Computed values

[PBEsol] Co2GeSi (P21), (001) surface, 13.4 Å film (remark: doubtful: it includes the strain energy of another functional's geometry): surface formation energy = 2.20 J m-2
[SevenNet-0 (machine-learned potential)] Sn4SeS3 (Pm-3m): formation enthalpy = -0.40 eV atom⁻¹